DFT results

* InMoO4F (space group C2/m): r2SCAN lattice parameter a 9.123 Å, cell parameter along the b axis 7.111 Å, lattice constant c 8.342 Å, mass density 4.086 g/cm³, average nearest-neighbor distance ⟨dNN⟩ 1.859 Å, β (conventional cell) 118.1 °
* TiPt4Al (space group Cmmm), +1% equibiaxial strain in (001): r2SCAN lattice parameter a 4.097 Å, cell parameter along the b axis 11.30 Å, lattice constant c 3.926 Å, mass density 15.63 g/cm³, average nearest-neighbor distance ⟨dNN⟩ 2.613 Å, d_min(Pt–first shell) 2.594 Å
* stannite Cu2HgSiTe4 (space group I-42m), +1% biaxial strain in the (110) plane: r2SCAN lattice parameter a 6.160 Å, lattice constant c 11.96 Å, mass density 6.339 g/cm³, average nearest-neighbor distance ⟨dNN⟩ 2.604 Å, d_min(Hg–first shell) 2.853 Å, maximum first-shell bond length around mercury 2.868 Å [lab value: unstrained Cu2HgSiTe4 (tetragonal, I-42m): a = 6.092, c = 11.831 Å, density 6.5416 g/cm³ (calculated from X-ray cell)]
* Sc4As3S (space group Cmmm), -2% equibiaxial strain in (001): r2SCAN lattice parameter a 7.506 Å, cell parameter along the b axis 10.60 Å, lattice constant c 3.874 Å, mass density 4.703 g/cm³, average nearest-neighbor distance ⟨dNN⟩ 2.648 Å, d_min(Sc–first shell) 2.639 Å
* V3Mo2 (space group R-3m), -1.5% uniaxial strain along [0001]: r2SCAN lattice parameter a 4.266 Å, lattice constant c 13.40 Å, mass density 8.134 g/cm³, average nearest-neighbor distance ⟨dNN⟩ 2.605 Å, d_min(Mo–first shell) 2.599 Å, maximum first-shell bond length around molybdenum 2.668 Å
* silver aluminium diselenide (AgAlSe2) (space group P-4m2), -1.5% equibiaxial strain in (001): r2SCAN lattice parameter a 3.879 Å, lattice constant c 6.441 Å, mass density 5.016 g/cm³, average nearest-neighbor distance ⟨dNN⟩ 2.463 Å, d_min(Al–first shell) 2.401 Å, maximum first-shell bond length around aluminum 2.401 Å [lab value: unstrained AgAlSe2 (chalcopyrite, I-42d): density 5.07 g/cm³ (X-ray)]
* BaCaAg2Sn2 (space group Imm2), -2.25% biaxial strain in the (100) plane: r2SCAN lattice parameter a 4.999 Å, cell parameter along the b axis 7.768 Å, lattice constant c 8.277 Å, mass density 6.515 g/cm³, average nearest-neighbor distance ⟨dNN⟩ 2.975 Å, d_min(Sn–first shell) 2.817 Å
* InGa5P5Sb (space group P3m1), -1.2% equibiaxial strain in (0001): r2SCAN lattice parameter a 3.926 Å, lattice constant c 19.83 Å, mass density 4.644 g/cm³, average nearest-neighbor distance ⟨dNN⟩ 2.392 Å, d_min(In–first shell) 2.480 Å, maximum first-shell bond length around indium 2.553 Å
* Cd2Zn4SeS5 (space group P1), +2% [001] uniaxial strain: r2SCAN lattice parameter a 6.786 Å, cell parameter along the b axis 6.820 Å, lattice constant c 6.999 Å, mass density 4.562 g/cm³, average nearest-neighbor distance ⟨dNN⟩ 2.380 Å, d_min(S–first shell) 2.323 Å
* BeZn3O4 (space group I-42m), at 5 GPa: HSE06 lattice parameter a 4.346 Å, lattice constant c 8.543 Å, mass density 5.540 g/cm³, average nearest-neighbor distance ⟨dNN⟩ 1.764 Å, d_min(Be–first shell) 1.649 Å, maximum first-shell bond length around beryllium 1.649 Å
* SiSn (space group Cm), at a pressure of 3 GPa: r2SCAN lattice parameter a 13.84 Å, cell parameter along the b axis 4.147 Å, lattice constant c 5.937 Å, mass density 4.733 g/cm³, average nearest-neighbor distance ⟨dNN⟩ 2.458 Å, d_min(Sn–first shell) 2.562 Å
* InGeTe2 (space group R-3m): r2SCAN lattice parameter a 4.308 Å, lattice constant c 21.16 Å, mass density 6.484 g/cm³, average nearest-neighbor distance ⟨dNN⟩ 3.025 Å, d_min(Te–first shell) 3.001 Å, maximum first-shell bond length around tellurium 3.098 Å
* AlBN2 (space group Pm), +1.2% equibiaxial strain in (100): r2SCAN+rVV10 lattice parameter a 3.124 Å, cell parameter along the b axis 2.816 Å, lattice constant c 4.477 Å, mass density 2.852 g/cm³, average nearest-neighbor distance ⟨dNN⟩ 1.533 Å, d_min(B–first shell) 1.368 Å
* titanium(IV) selenide (TiSe2) (space group P21/m): PBEsol lattice parameter a 6.037 Å, cell parameter along the b axis 3.535 Å, lattice constant c 6.281 Å, mass density 5.293 g/cm³, average nearest-neighbor distance ⟨dNN⟩ 2.530 Å, average bond length from Ti to its 7 closest atoms 2.691 Å [lab value: TiSe2 (hexagonal, P-3m1): density 5.26 g/cm³]
* AlBNAs (space group R3m): r2SCAN lattice parameter a 3.250 Å, lattice constant c 16.25 Å, mass density 4.247 g/cm³, average nearest-neighbor distance ⟨dNN⟩ 1.796 Å, d_min(Al–first shell) 1.951 Å, maximum first-shell bond length around aluminum 1.951 Å
* In4AlSb3P2 (space group Cm): r2SCAN lattice parameter a 22.71 Å, cell parameter along the b axis 4.401 Å, lattice constant c 6.207 Å, mass density 5.074 g/cm³, average nearest-neighbor distance ⟨dNN⟩ 2.582 Å, β (conventional cell) 105.5 °